Computed values

Q: What does transition-state theory on r2SCAN+rVV10 give for the reaction O-[C5H13O2Si]* + Ru(EtCp)(dmpd) → O-Ru(EtCp)* + [C5H13O2Si]dmpd (Ru(EtCp)(dmpd) = (2,4-dimethylpentadienyl)(ethylcyclopentadienyl)ruthenium) at a full inhibitor layer of trimethoxy(propyl)silane (bound by Si(nPr)(OMe)3 + H* → SiC5H13O2* + CH4O; 2.8 per nm²), less one molecule per cell, on amorphous SiO2 with 4.1 OH per nm² (1.45 nm² cell, gas at 10 Pa) (remark: not checked against measurements; a higher saddle may lie on the way; from a constrained structure, not a true saddle; one patch of a glass that a learned potential made; the slab has a lower form; with estimated vibrations)?
A: The log10(ν / s⁻¹) of the reaction out of the adsorbed state at 250 °C is 12.6 and the log10[k(250 °C)/s⁻¹] for the adsorbed precursor state reacting is -15.6.